* Si(111), with one OH on each top Si atom, band of the torsion of OH bonded to Si (2 modes per cell) at the reacting site before the step O-H* + SiMe3(NMe2) → O-SiMe3* + HNMe2, 1.2 nm² cell: r²SCAN+rVV10 (remark: an idealized termination; less sure, as it couples to atoms that were held) ν̃_harm of the band's lowest-wavenumber component 329 cm⁻¹, upper end of the band's harmonic frequency range 336 cm⁻¹
* CH3C(CH3)NH adsorbed on Al-terminated NiAl(100): detailed balance with unit sticking on r²SCAN+rVV10//rev-vdW-DF2 (remark: the same calculation in rev-vdW-DF2 missed its lab check on binding energies) log10(kd/s⁻¹) for desorption at 200 °C -9.4, log10(kd/s⁻¹) for desorption at 300 °C -4.6, log10(kd/s⁻¹) for desorption at 400 °C -1.1